Calculated properties

compound  symmetry  system  theory  result
V₂Sn₂S₃Se₅  P3m1, No. 156  FM state  LDA  density of states within about 0.4 eV of the Fermi energy 0.519 states/eV per atom; spin polarization ratio near the Fermi energy 59.31 %; maximum local spin moment 1.172 μ_B
Ti3NbC3  Cmcm  -  r²SCAN  density of states within about 0.4 eV of the Fermi energy 0.360 states/eV per atom; Voigt–Reuss–Hill shear modulus 141.6 GPa; polycrystalline Young's modulus (Hill) 352.1 GPa; Poisson's ratio νH in the Hill approximation 0.243; longitudinal sound velocity vl (polycrystalline) 8.683 km/s; vt (polycrystal) 5.056 km/s
BaY₂Se₃  P3̄m1, No. 164  P3m1 chemical order, 17% hetero-pairs  r²SCAN  density of states within about 0.4 eV of the Fermi energy 0.392 states/eV per atom
Fe₅BGe₂  I4/mcm, No. 140  -  PBEsol  density of states within about 0.4 eV of the Fermi energy 0.914 states/eV per atom; spin polarization ratio near the Fermi energy -53.73 %; maximum local spin moment 2.000 μ_B